| Crystal | Space group | Method | Result |
|---|---|---|---|
| Ba3InAlSi2 | Imm2, no. 44 | r2SCAN meta-GGA | electrons per atom (filled shells, Al 3p) 2.5; band centre from the Fermi level (filled shells, Al 3p) -2.58 eV; electrons per atom (filled shells, Si 3p) 3.7; band centre from the Fermi level (filled shells, Si 3p) -1.73 eV |
| CuRhSnSe4 | Imma | r2SCAN shifted to the HSE06 gap | refractive index at long wavelengths 3.60; electronic permittivity 13.0; refractive index at 589 nm 4.27; birefringence at long wavelengths 0.054; birefringence at 589 nm 0.583; onset of direct absorption at 1 per μm 1.09 eV |
| Li2V(CO3)2 | P21/c, no. 14 | r2SCAN+U | distance to the next valence band of its spin 0.14 eV |
| CuCd2TeO6 | C2/m, no. 12 | r2SCAN meta-GGA | hole mass (along b) 1.7 m_e; hole mass (at 7° from c) 1.9 m_e; hole mass (at 7° from the normal to the bc plane) 22 m_e |
| LiScTeS4 | Imma | r2SCAN meta-GGA | mean Bader charge (Li) 0.90 e; mean Bader charge (Sc) 1.88 e; mean Bader charge (Te) 1.32 e; mean Bader charge (S) -1.02 e |
| Ag2Zn2Ga7 | C2/c, no. 15 | r2SCAN meta-GGA | volume 18 Å³/atom |
| Y5In4 | P63/mcm | r2SCAN meta-GGA | elastic constant (C11) 112 GPa; elastic constant (C12) 50.3 GPa; elastic constant (C13) 28.1 GPa; elastic constant (C33) 96.2 GPa; elastic constant (C44) 35.0 GPa |
| SrMgIn11 | C2/m, no. 12 | r2SCAN meta-GGA | permittivity at 633 nm (ε1) -34; permittivity at 633 nm (ε2) 24 |
| C14H18N4Se2 | P-1 | r2SCAN+rVV10 | electron effective mass 12.00 m_e |
| RhPt3Sb8 | R-3 | r2SCAN meta-GGA | mean interband ε2 from 800 to 2500 nm 14 |
| C10H16Cl3N5Os | C2/c, no. 15 | r2SCAN+rVV10 | electron density of states mass 16 m_e; effective density of conduction states at 300 K 1.5e+21 per cm³; distance to the next conduction band 0.00 eV; hole mass 24 m_e; hole density of states mass 14 m_e; effective density of valence states at 300 K 1.3e+21 per cm³ |
| YMn4B4 | P2/c | r2SCAN meta-GGA | plasma frequency 1.36 eV; rms Fermi velocity 1.59 ×10⁵ m/s; resistivity times mean free path 46.5 ×10⁻¹⁶ Ω m²; lowest plasma frequency 1.16 eV; highest plasma frequency 1.59 eV; resistivity times mean free path along best axis 34.7 ×10⁻¹⁶ Ω m² |